| crystal | space group | system | functional | result |
|---|---|---|---|---|
| LiSbTe2 | R-3m | (0001) surface | r2SCAN+rVV10 | surface energy 0.3 J/m² |
| hafnium titanium oxide Hf₇TiO₁₆ | P1 | temperature: 300 | Boltzmann equation in the hybrid HSE06 | mean lattice thermal conductivity at 300 K by the Boltzmann equation in HSE06 3.51 W/(m K); lattice thermal conductivity in its worst direction at 300 K by the Boltzmann equation in HSE06 2.98 W/(m K); ratio of the best direction's lattice thermal conductivity to the worst's at 300 K by the Boltzmann equation in HSE06 1.36; mean width of the phonons, as a share of their frequency, at 300 K by the Boltzmann equation in HSE06 2.50 %; share of the lattice thermal conductivity that is tunnelling between modes at 300 K by the Boltzmann equation in HSE06 18.00 % |
| Zn₂SiO₄ phase II | - | - | Boltzmann equation in r2SCAN+rVV10 | share of the lattice thermal conductivity that is tunnelling between modes at 300 K by the Boltzmann equation in r2SCAN 2.55 %; ratio of the best direction's lattice thermal conductivity to the worst's at 300 K by the Boltzmann equation in r2SCAN 1.10; lattice thermal conductivity in its worst direction at 300 K by the Boltzmann equation in r2SCAN 9.70 W/(m K); mean width of the phonons, as a share of their frequency, at 300 K by the Boltzmann equation in r2SCAN 1.33 %; mean lattice thermal conductivity in r2SCAN with dispersion forces at 300 K 10.01 W/(m K) |
| LaIn3S6 | P21/m | - | r2SCAN+rVV10 | volume 22 Å³ per atom |
| Li5ZnTl | R3m | - | G0W0 from r2SCAN | lifetime of electrons at 2 eV by G0W0 3.9 fs; inelastic mean free path of electrons at 2 eV by G0W0 3.6 nm; inelastic mean free path of electrons at 5 eV by G0W0 1.23 nm; lifetime of holes at 2 eV by G0W0 1.9 fs; inelastic mean free path of holes at 2 eV by G0W0 0.9 nm |
| Sr-Cd-Sn compound Sr₂Cd₁₅Sn₂ | R3̄m | (101̄1) facet | r²SCAN | surface energy 0.6 J/m² |
| CsGaO2 | Fd-3m | (111) surface | r²SCAN | surface energy 0.7 J/m² |
| NaV3O5(PO4)2 | Pna21 | - | r2SCAN+U | volume 13 Å³ per atom |
| HfTa3Ga2 | Fmm2 | - | r²SCAN | width of the hyperbolic range of photon energy 0.00 eV; chroma C* 2; lightness L* 76; redness a* 2; yellowness b* 0.0; least plasma energy over polarisations 2.82 eV |
| KMgBO3 | P213 | - | r²SCAN | lattice thermal conductivity in its best direction at 300 K by the Boltzmann equation in r2SCAN 2.43 W/(m K) |
| pyrochlore Ru₂Lu₂O₇ | - | gap: own, wavelength: 248, period: 100, width: 30, height: 150 | r2SCAN, with independent particles | film's refractive index n at 248 nm 2.39; film's extinction coefficient k at 248 nm 0.83 |
| brownmillerite Al₂Ca₂O₅ | - | - | r²SCAN | electronic permittivity 3.21; lowest optical vibration at Γ 162 cm⁻¹; highest vibration at Γ, with the longitudinal shift 901 cm⁻¹ |
| scandium hafnium nitride Sc₃Hf₄N₈ | C2/m | - | linear response in r2SCAN | electron-phonon coupling λ 0.29 |
| vanadium oxide V₈O | P4₂/mnm | - | Boltzmann equation in r2SCAN | share of the lattice thermal conductivity that is tunnelling between modes at 300 K by the Boltzmann equation in r2SCAN 1.34 %; mean width of the phonons, as a share of their frequency, at 300 K by the Boltzmann equation in r2SCAN 0.31 % |
| Cd4ZnSe5 | I-4 | - | TASK | theoretical band gap 2.1 eV |
| TiGe2O6 | P42/mnm | - | r2SCAN+U | shear modulus 138 GPa; Young's modulus 348 GPa |